Computed values

With r2SCAN, we obtain for Sr2AgIn2 (C2/m) an ε″ (interband, 0.5 eV) of 69, an ε″ (interband, 0.75 eV) of 37, an ε″ (interband, 1 eV) of 26, an ε″ (interband, 1.25 eV) of 19, an ε″ (interband, 1.5 eV) of 20 and an ε″ (interband, 2 eV) of 14. Calculations on Zn3Au2Gd (#191) with r2SCAN yield an ε″ (interband, 3 eV) of 11 and an ε″ (interband, 5 eV) of 8.0. With r2SCAN, we obtain for Mg2PtAu (P4/mmm) an ε″ (interband, 0.5 eV) of 96, an ε″ (interband, 0.75 eV) of 56, an ε″ (interband, 1 eV) of 28, an ε″ (interband, 1.25 eV) of 21, an ε″ (interband, 1.5 eV) of 19 and an ε″ (interband, 2 eV) of 14. With r2SCAN, we obtain for GaPt6Ba2Si (#166) an ε″ (interband, 0.5 eV) of 51, an ε″ (interband, 0.75 eV) of 35, an ε″ (interband, 1 eV) of 25, an ε″ (interband, 1.25 eV) of 17, an ε″ (interband, 1.5 eV) of 20 and an ε″ (interband, 2 eV) of 18.